When ZnAl6SiN8 (P-42m) is calculated with DFT-r2SCAN (remark: without LO-TO splitting), the highest Γ-point phonon frequency is 866 cm-1.